According to r²SCAN+U, the sodium molybdenum oxide Na$_{2}$MoO$_{4}$ (No. 63) has a computed least direct gap of 4.91 eV. In the lab, Na2MoO4 (Fd-3m) shows an optical gap of 4.57 eV (absorption edge from [F(R)hv]^2 plot, UV-Vis diffuse reflectance).